| compound | space group | theory | result |
|---|---|---|---|
| AlMn₄Zr | F4̄3m, no. 216 | r²SCAN | Zr 4d orbital occupancy per atom 3.3; occupied Zr 4d band centre relative to EF -2.11 eV; Mn 3d orbital occupancy per atom 5.8; occupied Mn 3d band centre relative to EF -2.43 eV; Al 3p orbital occupancy per atom 2.6; occupied Al 3p band centre relative to EF -3.13 eV |
| FrICl₆ | R3̄m, no. 166 | r²SCAN with spin–orbit coupling | hole-band spin splitting 0.00 meV; linear spin-splitting coefficient for holes 0.00 eV Å; spin splitting ΔCB 0.00 meV; conduction-band spin-splitting coefficient α 0.00 eV Å |
| ZnDy₂S₄ | Pnma, no. 62 | r²SCAN | a-axis hole effective mass 0.62 m₀; hole mass along the b-axis 1.0 m₀; c-axis hole effective mass 1.1 m₀ |
| GaAlP2 | I-42d | r²SCAN | C11 140 GPa; C12 64.0 GPa; C13 64.1 GPa; C33 140 GPa; C44 69.6 GPa; C66 69.3 GPa |
| scheelite HfGeO₄ | - | r²SCAN | hole effective mass in the ab plane 2.3 m₀; c-axis hole effective mass 29 m₀ |
| Ir₂Sc₂O₇ | Fd3̄m, no. 227 | r²SCAN | saturation magnetisation μ_0M_s 0.19 T; spin polarisation at the Fermi level -98 % |
| W₄ZnCu₃O₁₆ | P1, no. 1 | r²SCAN shifted to the HSE06 gap | absorption threshold for vertical transitions at α = 1 μm⁻¹ 3.58 eV; computed excess of the optical onset over the energy gap 0.19 eV; absorption threshold for vertical transitions at α = 10 μm⁻¹ 4.10 eV; direct contribution to the absorption coefficient at 589 nm 0.00 per μm; ideal solar cell efficiency for a 0.5 μm thick absorber with direct absorption only 0.8 % |
| TiYP | P4/nmm, no. 129 | r²SCAN | modulus of rigidity (G) 70.4 GPa; Young's modulus 173 GPa; Poisson's ratio 0.23; density ρ 4.90 g/cm3; inverse volume compressibility 104 GPa; universal anisotropy 0.40 |